{"compound": "cubic CaLaTi2O6", "space_group": "Fm-3m", "method": "DFT (PBE)", "B0 [GPa]": 181}
{"compound": "orthorhombic Al3PAs2", "space_group": "Imm2", "method": "revPBE", "B0 [GPa]": 69}
{"compound": "trigonal InGa2As3", "space_group": "P3m1", "method": "DFT (PBE)", "B0 [GPa]": 55}
{"compound": "tetragonal Hg3S2Te", "space_group": "I-4m2", "system": "on the lattice of Cd3S2Te", "method": "DFT (PBE)", "B0 [GPa]": 50}